{"compound": "Ca2AgPd3Al4", "space_group": "P-4m2", "method": "LDA", "calculated band gap [eV]": 0.0}
{"compound": "NiCrSi", "space_group": "Pnma", "system": "up-down-up-down spin configuration", "method": "LDA", "calculated band gap [eV]": 0.0}
{"compound": "Ni2CoW2Si4", "space_group": "P3m1", "method": "sX-LDA", "calculated band gap [eV]": 0.0}
{"compound": "Ti3NbRu2", "space_group": "P4/mmm", "method": "PBEsol", "calculated band gap [eV]": 0.0}
{"compound": "CuTa9", "space_group": "Cmmm", "method": "BLYP", "calculated band gap [eV]": 0.0}
{"compound": "Mg2GeSiO6", "space_group": "Cc", "system": "+2.4% [001] uniaxial strain", "method": "PBE0@PBE", "calculated band gap [eV]": 6.0}
{"compound": "Sc2Y6O", "space_group": "Fm-3m", "method": "PBEsol", "calculated band gap [eV]": 0.0}
{"compound": "In6BSb7", "space_group": "R3", "method": "PBEsol", "calculated band gap [eV]": 0.0}
{"compound": "Al2Ga5InP2As6", "space_group": "Fmm2", "system": "-4.5% (001) biaxial strain, out-of-plane dimension fixed", "method": "GLLB-SC", "calculated band gap [eV]": 1.7}
{"compound": "SnSi4O9", "space_group": "C2", "system": "at 4.5 GPa", "method": "GW (G₀W₀@r2SCAN)", "calculated band gap [eV]": 5.3}
{"compound": "Co2OS", "space_group": "I-42d", "method": "HSE06", "remark": "not the ground state; doubtful", "calculated band gap [eV]": 0.0}
{"compound": "C22H24S2", "space_group": "P-1", "system": "at 2 GPa", "method": "HSE06+D3", "calculated band gap [eV]": 3.3}
{"compound": "B8 BeSe", "system": "under 4 GPa", "method": "GW (G₀W₀@r2SCAN)", "calculated band gap [eV]": 1.0, "experiment": "BeSe (adamantine, F-43m) at ambient pressure: band gap = 4.3 eV (300 K)"}
{"compound": "RuF2Cl2", "space_group": "Cmmm", "method": "HSE06", "remark": "not the ground state", "calculated band gap [eV]": 2.4}
{"compound": "Al5PtCo4", "space_group": "P4/mmm", "system": "(001)-plane biaxial strain: -0.8%", "method": "optB88-vdW", "calculated band gap [eV]": 0.0}
{"compound": "Hg3MgS4", "space_group": "R3m", "system": "(0001)-plane biaxial strain: +1.6%", "method": "AM05", "remark": "doubtful: the gap is so narrow that the bands may be crossed or inverted", "calculated band gap [eV]": 0.0}